Within a learned potential, on a structure that the potential relaxed and DFT didn't, Sc2Zr2C2NH2 (R-3m) is found to have a volume of the MLFF-optimized structure without DFT optimization of 11.24 A^3/atom, an energy of formation ΔE_f from a machine-learned interatomic potential at the geometry optimized with that potential rather than DFT of -1.104 eV/atom and a MLIP energy above competing phases (MLIP-relaxed structure, no DFT relaxation) of 65 meV/atom.

The (100) surface of FePd (P4/nmm) was studied in r2SCAN meta-GGA, where its work function φ equals 4.32 eV.

Within r2SCAN meta-GGA, Al3NbO4(PO4)2 (C2221) is found to have an optical dielectric constant calculated with r2SCAN of 2.20.

Within HSE06 (on a learned potential's structures, which DFT didn't relax again where its forces were small, with any size correction from that potential's own relaxations, and in HSE06's lattice), barium tantalum oxide (Ba5Ta4O15) (R-3m) (ion: Cu, by: interstitial, directions: 1) is found to have a HSE06-calculated migration energy E_m of Cu_i along the easiest route of 2.52 eV.

Within HSE06 hybrid DFT, Ga7Ti8IrO28 (P1) is found to have a magnetization M of 0.00 Bohr magnetons per atom.

Cs2Cd2O3 (C2/m) was studied in r2SCAN meta-GGA, where its formation enthalpy equals -1.24 eV/atom.

Within r2SCAN meta-GGA, the (100) surface of LuZr2NiPt2Sn2Bi (C2221) (no spin) is found to have a surface formation energy of 1.55 J m⁻².

Ga2Al2Ge4TeSe3 (P2/m) was studied in r2SCAN+rVV10, where its average volume per atom equals 25.1 A^3/atom.

alpha-copper metavanadate (P-1) was studied in r2SCAN+U+rVV10, where its elastic shear modulus equals 50 GPa and its E equals 129 GPa.

Be4ThN4 (I41/amd) was studied in r2SCAN meta-GGA, where its theoretical density equals 6.24 g/cm^3, its signed distance to the hull of all other phases (positive above) equals 47 meV/atom and its E_coh equals 5.81 eV/atom.

Ti2Sb3Se2S2 (P-1) was studied in r2SCAN+D4, where its average volume per atom equals 25.4 A^3/atom.

Ca2GeO4 (Pbam) was studied in HSE06 hybrid DFT, where its calculated minimum vertical gap between the valence and conduction bands equals 4.75 eV, its theoretical density equals 4.37 g/cm^3 and its signed distance to the hull of all other phases (positive above) equals 159 meV/atom. When Ca2GeO4 (γ, olivine type, Pnma) is measured, the density is 3.53 g/cm³.